Crystal & Space group & Theory & Result & measured \\
\hline
Ag$_{2}$BKS$_{3}$ & Pmmn & r²SCAN+rVV10 & density 4.07 g/cm³; energy above competing phases 33 meV/atom; cohesive energy 3.85 eV/atom & - \\
Rb2K2Al3F13 & P2/m & r²SCAN+rVV10 & density 3.42 g/cm³; cohesive energy 4.94 eV/atom & - \\
HPZr & P$\bar{6}$m2 & r²SCAN+rVV10 & density 5.30 g/cm³; energy above competing phases -139 meV/atom; cohesive energy 5.14 eV/atom; states at Fermi level 0.00 per eV per atom & - \\
ZnP2O6 & I-42m & DFT (r2SCAN) & density 2.21 g/cm³; cohesive energy 5.00 eV/atom & ZnP2O6 (amorphous): density = 2.88 g/cm³ (melt-quenched glass) \\
Au$_{2}$HgP$_{2}$ & Cmcm & DFT (r2SCAN) & density 10.37 g/cm³; energy above competing phases -87 meV/atom; cohesive energy 3.02 eV/atom; states at Fermi level 0.01 per eV per atom & - \\
Al$_{2}$Fe$_{4}$MnSi & P4/mmm & DFT (PBEsol) & density 6.91 g/cm³; states at Fermi level 0.71 per eV per atom & - \\
Cl$_{6}$CsFr$_{2}$Sc & P2$_{1}$/c & r²SCAN+rVV10 & density 3.86 g/cm³ & - \\
2H-MoSeS & P63mc & r²SCAN+D4 & density 5.91 g/cm³; energy above competing phases 6 meV/atom & - \\